Computed values

Crystal, Space group, Case, Functional, Remark, E_surf [J m-2]
Mg2CdAs2, P-3m1, (01-12) surface, r²SCAN, -, 0.52
SrNdAlGeO6, C2/c, (101) surface, r²SCAN, -, 1.47
MgHf4Nb6Sn4C8(001), "P2/m, no. 10", -, r²SCAN, -, 0.74
RbLa4InTe4(10-2), "P2/m, no. 10", -, r²SCAN+rVV10, -, 0.55
CuAl3PN5(101), "P21, no. 4", -, r²SCAN, -, 2.07
CuAl, Pm-3m, (111) surface, r²SCAN, -, 1.12
A15 V3Sb(210), -, -, PBEsol, -, 2.38
ThRu2Si2(103), "I4/mmm, no. 139", -, r²SCAN+rVV10, -, 2.13
Zr2N, I41/amd, (100) surface, r²SCAN, -, 1.80
BaHgSe2(010), "Pca21, no. 29", -, r²SCAN+rVV10, -, 0.45
KV4S8, R3m, (20-25) surface, r²SCAN, -, 0.20
Nb36O37(001), "Cmmm, no. 65", -, r²SCAN, -, 2.01
Li4Ta3NbO12(10-14), "R3, no. 146", -, r²SCAN, -, 1.02
In2SnBi, P4mm, (111) surface, r²SCAN+rVV10, perhaps lowered by a distortion, 0.44
BePdCl6(100), "P1, no. 1", -, r²SCAN, -, 0.03
Y3Ni2RhSb3(0001), "P3m1, no. 156", no spin, r²SCAN, -, 1.40
InNbO4, P2/c, (11-1) surface, r²SCAN, -, 0.99
KNbO2(01-12), "R-3m, no. 166", -, r²SCAN, perhaps lowered by a distortion, 0.39
Zr6AgAu2(133), "Fmmm, no. 69", -, PBEsol, -, 1.64
Ni3Ga3Ge2(10-11), "R-3m, no. 166", no spin, r²SCAN, -, 1.23
Hf3Cu4Sn4(221), "P-43m, no. 215", -, r²SCAN, -, 1.46
LaIr2Si, I41/amd, (001) surface, r²SCAN, -, 1.43
Sn4SbTe2, R-3m, (0001) surface, r²SCAN, -, 0.07
NiAl4GeO9(100), "Cc, no. 9", -, r²SCAN+U, may be polar, 1.83